First-principles data

BiMg₅Y₆ [Immm, orthorhombic] by r²SCAN -> unscreened plasma energy of free electrons 2.60 eV, least unscreened plasma energy over polarisations 2.13 eV, lowest plasmon 11.83 eV, plasmonic quality −ε1/ε2 at 633 nm 0.18, sunlight absorbed by an opaque piece 44 %, daylight through a 10 nm film 26 %
CuBaPo₂O₇ [Ama2, orthorhombic] by HSE -> calculated band gap 1.67 eV
SrNiRuGa2 [I-4m2] by r²SCAN -> absorption of a small sphere in water (400 to 700 nm) 20 μm²/μm³, absorption of a small sphere in water (700 to 1350 nm) 5.1 μm²/μm³
TlAsS₂O₈ [R-3, rhombohedral] by r²SCAN -> formation energy -1.27 eV per atom
LaNb3O9 [C2] by r²SCAN -> mean Bader basin volume (La) 17.1 Å³, mean Bader basin volume (Nb) 9.1 Å³, mean Bader basin volume (O) 14.9 Å³
C6H4Cl2 [P21/c] by r2SCAN+rVV10 -> formation energy -0.08 eV per atom
NiPa4O10 [P-1] by r2SCAN+U -> states at Fermi level with spin-orbit coupling 0.85 per eV per atom
AuCuTi₄ [P4/mmm, tetragonal] by r²SCAN -> resistivity times mean free path along worst axis 36.7 ×10⁻¹⁶ Ω m²
Ce3Pt3InSn2 [Amm2] by r²SCAN -> mean Bader charge (Ce) 1.50 e, mean Bader charge (Pt) -1.56 e, mean Bader charge (In) 0.15 e, mean Bader charge (Sn) 0.02 e
PuTl₂Li₂S₄ [C2/m, monoclinic] by r²SCAN -> hole mass (at 25° from [101]) 0.65 m_e, hole mass (along b) 1.3 m_e, hole mass (at 14° from [10−1]) 3.4 m_e
SnSc₂Y [Cmcm, orthorhombic] by r²SCAN -> magnetic moment 0.00 μB per atom
AuIrS₂O₈ [C2/m, monoclinic] by r²SCAN -> hole mass (along b) 1.0 m_e, hole mass (at 4° from the normal to the ab plane) 2.9 m_e, hole mass (at 4° from a) 16 m_e